First-principles data

Q: What does RPBE ΔSCF on r2SCAN+rVV10 geometries give for a Cl atom (bonded to Al, and to Ru of the surface) of intact adsorbed AlMe2Cl on bare Ru(0001) (coverage 0.99 per nm²) (remark: its lab check passed, but had no case like this; at best metastable, as a reacted form is lower)?
A: The Cl 2p3/2 binding energy (referenced to the Fermi level, calibrated to one measured line) is 198.97 eV.

Task: estimate the PBEsol ΔSCF on r2SCAN+rVV10 geometries result for a Cl atom (bonded to Si of the surface) of reacted AlCl3 (split into AlCl2 (on O) and Cl (on Si)) on surface of dried amorphous SiO2, with exposed Si atoms under strain and 1.4 free OH per square nanometre (θ = 0.69 nm⁻²) (remark: its lab check passed, but had no case like this; one small patch, and a learned potential made the glass; the surface is metastable, as it has a lower form; other products may be lower).
Answer: Cl 2p3/2 core-electron binding energy (CEBE) from the adsorbate-free substrate's vacuum level on a scale anchored to one measured line 205.75 eV